Computed values

Compound; Symmetry; System; Theory; Result
GeSi7C8; R3m, No. 160; -; GFN1-xTB (tight binding); mean electron effective mass 0.65 electron masses
hcp cadmium; -; external pressure of 3 GPa; LDA; "density of states within about 0.2 eV of the Fermi level 0.222 states/eV per atom; mean Fermi velocity 13.97 10⁵ m/s"
MgZn3O4; Amm2, No. 38; -; LDA (VWN); hole mass (harmonic mean over directions) 0.601 m_e
Ta2AsP; Imm2, No. 44; uniaxial [010] strain of +1%; PBE; volume 17 Å³ per atom
HF; Cmc21; -; PBEsol+D3(BJ); calculated band gap 7.8 eV
Mg2AuIn; Pmm2, No. 25; biaxial ε∥ = +2%, (010) plane; PBEsol; "density of states within about 0.2 eV of the Fermi level 0.347 states/eV per atom; mean Fermi velocity 9.936 10⁵ m/s"
SnSi11; Cm; on the lattice of GeSi11; LDA; calculated smallest direct gap 0.452 eV
VN; P63/mmc; +1% biaxial strain in the (0001) plane; PET-OMat-S (machine-learned potential); "energy relative to the unstrained cell 3.373 meV/atom; mean in-plane stress, positive in tension 6.105 GPa"